Simulation summary

1. CsNaSnF₆ [Pbcn]: r²SCAN effective mass of electrons along the crystallographic b axis 0.67 m_0, conduction-band effective mass along a 0.68 m_0, electron mass parallel to the c-axis 0.70 m_0